Simulation summary

formula & space group & case & functional & result \\
\hline
Ag$_{2}$MnSiS$_{4}$ & #121 & two-up, one-down spin sequence & B3LYP & net magnetic moment 0.21 μB per atom \\
Ca$_{2}$Sn$_{4}$Se$_{3}$S$_{3}$ & #10 & - & GGA-PBEsol & elastic Debye temperature 288.2 K \\